TM predicts that Cs2PbSeSO8 (R3m) has an average electron effective mass of 0.80 m_0.

r2SCAN predicts that monoclinic ZnCdSSe (Cm, No. 8) (-1% biaxial strain in the (001) plane) (remark: without LO-TO splitting) has a highest optical phonon frequency at Γ of 300 1/cm.

HSE06 predicts that cubic intermetallic CrFe4Pd (F-43m, No. 216) has a net spin moment of 2.72 μ_B/atom.

PBEsol gives monoclinic potassium rubidium gold phosphide K3RbAu2P2 (Pm, No. 6) (remark: doubtful) a one-third of the trace of the high-frequency dielectric tensor of 7.065 and an orientationally averaged refractive index in the long-wavelength limit of 2.658.